Computed values

BCuSSe(010) surface (Cc), 14.4-Å-thick slab / HISS / calculated smallest direct gap: 2.884 eV
ordered ZrSi0.5Ge0.5O4 (I-4m2) / PBEsol / ΔE_f: -2.90 eV per atom